At the r²SCAN level, a B substitutional next to a C interstitial (B_Si–C_i) in silicon (Si) (charge 0, C2v symmetry, local vibrational mode: the 3rd highest of 4, an asymmetric Si-B-Si stretch) shows a proportion of the vibrational mode's kinetic energy localised on the boron of the defect of 0.78, a greater of the fractional contributions to the mode kinetic energy from the 2 Si neighbours 2.04 Å away from the B of the defect of 0.11, a mode KE fraction on one Si at 2.04 Å from defect B (lower of 2 values) of 0.11 and a displacement angle θ relative to ⟨110⟩ (defect B) of 1 °.